Computed values

1. AlGaMgS4 (space group #74): r²SCAN energy spacing of the two uppermost valence bands 0.22 eV
2. AgSbAsO6 (space group #15): r²SCAN mean Ag spin moment together with the spin it induces in its surroundings 1 Bohr magnetons
3. HfNa8P4 (space group #227): r²SCAN shear modulus 15.2 GPa, elastic modulus 39.0 GPa, Poisson coefficient 0.28, density ρ 2.58 g/cm³, B 29.3 GPa, universal elastic anisotropy index 0.25
4. Sc3Sn (space group Pm-3m): r²SCAN mean atoms-in-molecules (AIM) basin volume for Sc 17.1 Å3, mean atoms-in-molecules (AIM) basin volume for Sn 40.8 Å3
5. GaNaTe2 (space group #140): r2SCAN+rVV10 shifted to the HSE06 gap RI at 589 nm (polarization ⊥ c) 3.31, refractive index at 589 nm for light polarized along c 3.68
6. BiPS4 (space group Ibca): r2SCAN+rVV10 conduction-band density-of-states effective mass 0.54 m₀, conduction band effective density of states N_c at 300 K 1e+19 cm⁻³, CB1–CB2 separation 0.03 eV, hole eff. mass 2.3 m₀, hole density-of-states effective mass 3.9 m₀, valence band effective density of states N_v at 300 K 1.9e+20 cm⁻³
7. CuCs2Br7 (space group #139): r2SCAN+rVV10 band-gap shift per unit pressure -51.5 meV/GPa, theoretical derivative of the band gap with respect to ln V 0.86 eV, theoretical rate of change of the minimum vertical gap with the natural logarithm of volume 1.37 eV, B 16.7 GPa
8. Cm4Si3S12 (space group #161): r²SCAN shortest Si–S distance 2.11 Å, minimum Cm–S interatomic distance 2.83 Å
9. NiZn2Ga (space group P63/mmc): r²SCAN ΔH_f -0.23 eV atom⁻¹
10. YbTa2B6 (space group P6/mmm): r²SCAN interband imaginary permittivity ε″ at 3 eV 18, interband imaginary permittivity ε″ at 5 eV 9.4
11. InLaSr2O (space group #123): r2SCAN+rVV10 lightness (L*) 74, redness (a*) 1, CIELAB b* 4, C*_ab 4
12. C5H8N10 (space group #4): r2SCAN+rVV10 shifted to the HSE06 gap n (λ = 589 nm, E at 24° to a) 1.48, refractive index n along [010] at λ = 589 nm 1.85, refractive index at 589 nm at 37° to the c axis 1.90
13. PaCuTlTe4 (space group #11): r2SCAN+rVV10 6s orbital population per Tl atom (occupied states) 1.9, barycentre of the filled part of the Tl 6s band referenced to the Fermi energy -5.35 eV, 6p orbital population per Tl atom (occupied states) 1.1, 3d orbital population per Cu atom (occupied states) 9.7, barycentre of the filled part of the Cu 3d band referenced to the Fermi energy -3.04 eV, 6d orbital population per Pa atom (occupied states) 3.0
14. Ga2PtMg2 (space group #12): r²SCAN bulk elastic modulus 79 GPa
15. Ni2Y3Si4 (space group #12): r²SCAN cell volume per atom 17.7 Å3/atom
16. Sn4Se3S2 (space group #12): r2SCAN+rVV10 cell volume per atom 26.4 Å3/atom
17. SrTaO2N (space group Cc): r²SCAN energy spacing of the two uppermost valence bands 0.00 eV
18. Na2CuCO7S (space group #11): r²SCAN ΔH_f -1.60 eV atom⁻¹
19. LaWN3 (space group Pmc21): r²SCAN 5d orbital population per La atom (occupied states) 1.2, barycentre of the filled part of the La 5d band referenced to the valence band edge E_v -3.37 eV, 4f orbital population per La atom (occupied states) 0.2, barycentre of the filled part of the La 4f band referenced to the valence band edge E_v -2.04 eV, 5d orbital population per W atom (occupied states) 3.4, barycentre of the filled part of the W 5d band referenced to the valence band edge E_v -4.53 eV
20. Y2MgS3 (space group I4/mmm): r²SCAN 4d orbital population per Y atom (occupied states) 2.2, 3p orbital population per S atom (occupied states) 4.9, barycentre of the filled part of the S 3p band referenced to the Fermi energy -5.16 eV
21. Al2Pt5Si (space group #55): r²SCAN shortest Pt–Si distance 2.40 Å, shortest Pt–Al distance 2.57 Å
22. Mg4In5 (space group I4/mmm): r²SCAN mean atoms-in-molecules (AIM) basin volume for Mg 12.7 Å3, mean atoms-in-molecules (AIM) basin volume for In 32.1 Å3
23. ordered Hg0.5Cd0.5S (space group #160): r2SCAN+rVV10 11 component of the elastic stiffness tensor in Voigt notation 88.1 GPa, 12 component of the elastic stiffness tensor in Voigt notation 53.2 GPa, 13 component of the elastic stiffness tensor in Voigt notation 47.2 GPa, 33 component of the elastic stiffness tensor in Voigt notation 91.5 GPa, 44 component of the elastic stiffness tensor in Voigt notation 12.5 GPa, 14 component of the elastic stiffness tensor in Voigt notation -7.0 GPa
24. Al2ZrSc3 (space group #123): r²SCAN cell volume per atom 20.8 Å3/atom